DFT results

PBE+D3(BJ) predicts that SnLi2N2 (11-20) (P-3m1) (film 4.9 angstroms in thickness) has an ionization potential of 4.3 eV.
DFT-HSE06 gives a two-dimensional structure of MgI2 (magnesium iodide) an ionization potential of 7.2 eV.
DFT-r2SCAN gives InAlO3 (10-10) (P63/mmc) (film 11.3 angstroms in thickness) an ionization potential of 5.7 eV.
DFT-PBE predicts that a (10-10) surface slab of InAs (indium arsenide) (thickness: approx. 8 Å) has an ionization potential of 4.9 eV.